Simulation summary

crystal	space group	expt.	method	result
schafarzikite-type zinc antimonite	-	-	r2SCAN+rVV10	density 5.80 g/cm³; energy above competing phases -10 meV/atom; cohesive energy 4.16 eV/atom
Ti-Ru-Ga compound TiRu4Ga3	No. 139	-	DFT-r2SCAN	density 10.04 g/cm³; energy above competing phases -13 meV/atom; cohesive energy 5.34 eV/atom; states at Fermi level 0.81 per eV per atom
hafnium tungsten chloride (HfW3Cl10)	No. 148	-	r2SCAN+rVV10	density 4.51 g/cm³; energy above competing phases 27 meV/atom; cohesive energy 4.55 eV/atom
NbO8Sb3	No. 7	-	DFT-r2SCAN	density 6.06 g/cm³; energy above competing phases 4 meV/atom; cohesive energy 4.93 eV/atom
Tl3Si26	P3m1	-	r2SCAN+rVV10	density 3.62 g/cm³; energy above competing phases 41 meV/atom; cohesive energy 4.52 eV/atom; states at Fermi level 0.05 per eV per atom
farringtonite magnesium orthophosphate	-	density = 2.76 g/cm³ (farringtonite)	DFT-r2SCAN	density 2.76 g/cm³; energy above competing phases -52 meV/atom; cohesive energy 5.52 eV/atom
calcium osmium oxide (Ca15OsO16)	No. 65	-	DFT-r2SCAN	density 4.05 g/cm³; energy above competing phases 94 meV/atom; cohesive energy 5.64 eV/atom
Cr-Ir-Au compound Cr3Ir2Au2	No. 10	-	DFT-r2SCAN	density 14.94 g/cm³; energy above competing phases 79 meV/atom; cohesive energy 4.62 eV/atom; states at Fermi level 0.59 per eV per atom